crystal & symmetry & case & method & result & lab value \\
\hline
LaFe3Si2 & P6/mmm & +2.4% biaxial strain in the (0001) plane, other dimensions held & rSCAN & magnetic moment per atom 0.00 μB per atom & - \\
Al$_{3}$P$_{2}$As & P3m1 & +0.5% uniaxial strain parallel to [0001] & DFT-PBE & mean transverse strain ε$_{trans}$ -0.097 % & - \\
SnGeSSe & Pm & +0.75% shear deformation between [010] and [100] & rev-vdW-DF2 & total energy per atom referenced to zero strain 0.167 meV per atom; shearing stress (τ) 0.297 GPa & - \\
Ga2AlN3 & P3m1 & -1.2% biaxial strain in the (10-10) plane & DFT-PBE & total energy per atom referenced to zero strain 4.004 meV per atom; mean biaxial stress (tension positive) -4.621 GPa & - \\
Al2SiO5 & Pnnm & -2.25% biaxial strain in the (001) plane, other dimensions held & vdW-DF2 & calculated direct gap E$_{g}$,dir 5.063 eV & unstrained Al2SiO5 (andalusite, Pnnm): band gap = 9.2 eV (300 K, normal-incidence specular reflectance) \\
Ir₂PtRuSi₄ & Pm & - & vdW-DF-C09 & atomic volume 14.2 Å³/atom & - \\
Zr$_{2}$FeBiTe$_{2}$ & P$\bar{4}$m2 & ε$_{biax}$ = -1.5% in the (001) plane & DFT-PBEsol & density of electronic states g(E) within roughly 0.2 eV on either side of the Fermi level 0.850 states/eV per atom; spin polarisation in the vicinity of the Fermi level -12.91 %; largest local spin magnetic moment μ$_{spin}$ 2.382 μB; total energy per atom referenced to zero strain 5.079 meV per atom; mean biaxial stress (tension positive) -2.476 GPa & - \\
Be$_{3}$PbS$_{2}$Se$_{2}$ & R3m & - & DFT-PBEsol & density of electronic states g(E) within roughly 0.2 eV on either side of the Fermi level 0.165 states/eV per atom & - \\